DFT results

| Crystal | Symmetry | Functional | Remark | Electron effective mass [m_e] |
|---|---|---|---|---|
| Sn2Mg2S3Se | Pmm2 | r²SCAN | - | 0.48 |
| Cd2ScBiO6 | R3 | PBEsol | - | 0.25 |
| SrTeSO6 | R3 | r²SCAN+D3(BJ)-ATM | - | 1.10 |
| Ba2SrV2O8 | R-3m | PBEsol | - | 1.83 |
| AlGaSe2 | Cm | rVV10 | - | 0.24 |
| Ga2Si2O7 | Fd-3m | OFR2 | - | 0.27 |
| TiSiS4 | I4_1/amd | GLLB-SC | doubtful | 1.68 |
| La4TeSe3S2 | Pm | rVV10 | doubtful | 0.75 |